Crystal	Case	Method	Remark	eff. coordination no., cation layer 1 from the surface, avg. of both faces	eff. coordination no., cation layer 2 from the surface, avg. of both faces	eff. coordination no., cation layer 3 from the surface, avg. of both faces	eff. coordination no., cation layer 4 from the surface, avg. of both faces
a free-standing (100) film of 8 cation layers cut from tetragonal (P42/nmc) HfO2	indexed on a 3.6 × 3.6 × 5.2 Å cell, with 1 × (O replaced by 2 F) on each face per 37 Å² cell	r²SCAN+rVV10	not checked against measurements; it may have no barrier to the lower form; only metastable	5.7	7.0	6.6	6.8